{"compound": "a Si dangling bond (backed by two O and one Si) with added NH2 near the interface of SiO2 on Si(110)", "system": "1.4 Å into the amorphous SiO2 from interface 1", "method": "HSE06", "remark": "one site in one model; shallow levels aren't counted; a lower structure may be missing", "thermodynamically stable charge state across the entire band gap of Si [e]": 0.00}
{"compound": "interstitial O near the interface of Si4O5N2 on Si(001)", "system": "0.8 Å into the Si from interface 2, bonded to 2 Si at charge 0", "method": "HISS", "remark": "one site in one model; shallow levels aren't counted", "thermodynamically stable charge state across the entire band gap of Si [e]": 0.00}